Computed values

1. germanium (100) (clean p(2×2) asymmetric-dimer starting surface, HCl uptake 4.7 nm⁻²), recoil ejection of H from the surface, kick along the outward normal to the H atom, which has 1 H-Ge bond to the surface and lies 0.50 Å below the highest atom, 1.28 nm² cell at 0 K: r²SCAN molecular dynamics (remark: not checked against measurements) outward kinetic energy of the emitted hydrogen atom far from the surface, estimated for a recoil of 3.377 eV 0.08 eV, outward kinetic energy of the emitted hydrogen atom far from the surface, estimated for a recoil of 4.85 eV 1.58 eV